Computed values

Calculations on double perovskite Sr2CoOsO6 in I4/m with AM05 (remark: doubtful: it includes the strain energy of another functional's geometry) yield a formation energy of -1.77 eV per atom.
Calculations on MgCu2WN4 in I-42m (+3% uniaxial strain along [100]) with PBEsol+DMFT yield a largest lasting moment of a d shell in the paramagnet of 0.025 μB, a largest instantaneous moment of a d shell of 0.486 μB and a mass enhancement of the quasiparticles of 1.014.
With WC, we obtain for ScTa2Ga4 in I4/mmm a density of states within about 0.2 eV of the Fermi level of 0.397 states/eV per atom.
With GGA-PBEsol, we obtain for Y2ZnN in Cmcm a formation energy of -1.07 eV per atom.
Calculations on triclinic Hg4Se3S in P-1 with PET-MAD-S 1.6+D3(BJ) (machine-learned potential) yield a bulk modulus of 22 GPa.
Calculations on cubic HfFeZn4 in F-43m with GGA-PBEsol yield a calculated smallest direct gap of 0.624 eV.
With MACE-MPA-0 (machine-learned potential), we obtain for MnGa6 in Cmcm a volume of 16.6 Å³ per atom.
As measured, MnSe2 (P-3m1) has a saturation moment per atom of 1.3 μB (monolayer, film, approximate, MBE-grown on GaSe-seeded GaAs). Calculations on rhombohedral manganese diselenide in R-3m (cell parameters taken from MnS2) with rev-vdW-DF2 yield a magnetic moment of 0.77 μB per atom.
Calculations on ZrSn2PtSe8 in P2/m with BEEF-vdW yield a formation energy of -0.55 eV per atom.
Calculations on cubic La6BiSe8 in Fm-3m with GGA-PBEsol (remark: without LO-TO splitting) yield a highest zone-center phonon of 186 cm⁻¹.
Calculations on SiSn in F-43m (+1.5% biaxial strain in the (111) plane) with r²SCAN yield an electron effective mass of 0.13 electron masses.
With PET-OMat-S (machine-learned potential), we obtain for tetragonal Cr2Au3Cu in P4/mmm (remark: not the ground state; without LO-TO splitting) a highest zone-center phonon of 190 cm⁻¹.